DFT results

We ran TASK on r2SCAN geometries on InGaZnO4 (R3m) containing 1.4×10²¹ cm⁻³ of W_Zn defects (11.1% of Zn sites) (gallium and zinc occupying different crystal layers, neutral dopant superlattice, r2SCAN cell parameters of the undoped host, site symmetry m (C_s), SOC excluded) (remark: not checked against measurements) and found that its electron–dopant coupling strength (RMS matrix element × cell volume, Δk = 0.73 Å⁻¹, 1.51 eV from the CB edge) is 16 eV Å³. When InGaZnO4 (R3m) containing 1.4×10²¹ cm⁻³ of Al_Zn defects (11.1% of Zn sites) (periodically doped crystal, Ga and Zn segregated by layer, neutral dopants, cell held at the pristine r2SCAN size and shape, no spin-orbit interaction) is calculated with HSE06 on r2SCAN geometries (remark: not checked against measurements), the electron–dopant coupling strength (RMS matrix element × cell volume, Δk = 0.73 Å⁻¹, 1.51 eV from the CB edge) is 7 eV Å³. We ran TASK on r2SCAN geometries on InGaZnO4 (R3m) containing 1.4×10²¹ cm⁻³ of Si_In defects (11.1% of In sites) (periodically doped crystal, Ga and Zn segregated by layer, neutral dopants, cell held at the pristine r2SCAN size and shape, no spin-orbit interaction) (remark: not checked against measurements) and found that its electron–dopant coupling strength (RMS matrix element × cell volume, Δk = 0.73 Å⁻¹, 1.51 eV from the CB edge) is 50 eV Å³. We ran HSE06 on r2SCAN geometries on cubic In2O3 (space group Ia-3) in which Al replaces 3.12% of the In atoms (9.5×10²⁰ cm⁻³) (uncharged dopants in a regular array, each next to 6 oxygen atoms, r2SCAN lattice as before doping, point symmetry -3 at the dopant, SOC ignored) (remark: not checked against measurements; another form is close in energy, and other methods may prefer it) and found that its electron–dopant coupling strength (RMS matrix element × cell volume, Δk = 0.62 Å⁻¹, 1.21 eV from the CB edge) is 25 eV Å³. We ran TASK on r2SCAN geometries on 3C-SiC (space group F-43m) doped with 1.5×10²¹ cm⁻³ P occupying 3.12% of the C sites (regularly spaced neutral dopants, constrained to the pristine r2SCAN cell, no SO coupling) (remark: not checked against measurements) and found that its electron–dopant coupling strength (RMS matrix element × cell volume, Δk = 1.44 Å⁻¹, 0.00 eV from the CB edge) is 70 eV Å³. When 3C-SiC (space group F-43m) doped with 1.5×10²¹ cm⁻³ N occupying 3.12% of the Si sites (periodic dopant array, charge state q = 0, cell fixed to the undoped r2SCAN lattice, local symmetry 3m, no SOC) is calculated with HSE06 on r2SCAN geometries (remark: not checked against measurements), the electron–dopant coupling strength (RMS matrix element × cell volume, Δk = 1.44 Å⁻¹, 0.00 eV from the CB edge) is 23 eV Å³. We ran HSE06 on r2SCAN geometries on antimony-doped silicon (Fd-3m) with a substitutional dopant concentration of 7.7×10²⁰ cm⁻³ (1.56 at.%) (regularly spaced neutral dopants, constrained to the pristine r2SCAN cell, no SO coupling) (remark: not checked against measurements) and found that its electron–dopant coupling strength (RMS matrix element × cell volume, Δk = 0.58 Å⁻¹, 0.04 eV from the CB edge) is 8 eV Å³. We ran HSE06 on r2SCAN geometries on 3C-SiC (F-43m) with Ge on 3.7% of the C sites (1.8×10²¹ cm⁻³) (periodic array of neutral dopants, at the undoped r2SCAN lattice, no spin-orbit coupling) (remark: not checked against measurements) and found that its electron–dopant coupling strength (RMS matrix element × cell volume, Δk = 0.96 Å⁻¹, 0.89 eV from the CB edge) is 55 eV Å³. When β-Ga2O3 (C2/m) with Al on 4.17% of the Ga sites (1.6×10²¹ cm⁻³) (periodic array of neutral dopants, site beside 6 O, at the undoped r2SCAN lattice, site symmetry m, no spin-orbit coupling) is calculated with HSE06 on r2SCAN geometries (remark: not checked against measurements; another form is close in energy, and other methods may prefer it), the electron–dopant coupling strength (RMS matrix element × cell volume, Δk = 0.67 Å⁻¹, 1.21 eV from the CB edge) is 22 eV Å³. When InGaZnO4 (R3m) containing 1.4×10²¹ cm⁻³ of Nb_In defects (11.1% of In sites) (gallium and zinc occupying different crystal layers, neutral dopant superlattice, r2SCAN cell parameters of the undoped host, site symmetry m (C_s), SOC excluded) is calculated with TASK on r2SCAN geometries (remark: not checked against measurements; another form is close in energy, and other methods may prefer it; dopant states pin the Fermi level, so the carrier count is an estimate), the electron–dopant coupling strength (RMS matrix element × cell volume, Δk = 0.73 Å⁻¹, 1.51 eV from the CB edge) is 63 eV Å³. We ran TASK on r2SCAN geometries on heavily hafnium-doped ZnO (P63mc, 2.78% of the zinc replaced, 1.2×10²¹ dopant atoms/cm³) (regularly spaced neutral dopants, constrained to the pristine r2SCAN cell, no SO coupling) (remark: not checked against measurements) and found that its electron–dopant coupling strength (RMS matrix element × cell volume, Δk = 0.60 Å⁻¹, 1.05 eV from the CB edge) is 31 eV Å³. When heavily doped β-Ga2O3 (C2/m) in which In occupies 2.5% of the Ga positions (N_In = 9.5×10²⁰ cm⁻³) (periodically repeated neutral dopants, site with 6 O neighbors, r2SCAN lattice constants of the pristine host, no SOC) is calculated with r2SCAN (remark: not checked against measurements), the electron–dopant coupling strength (RMS matrix element × cell volume, Δk = 0.67 Å⁻¹, 1.19 eV from the CB edge) is 13 eV Å³.